ZnHg2Te3 (Cmc21) was studied in r2SCAN meta-GGA, where its alloy formation enthalpy from the P63mc parent compounds ZnTe and HgTe equals 3.281 meV atom⁻¹.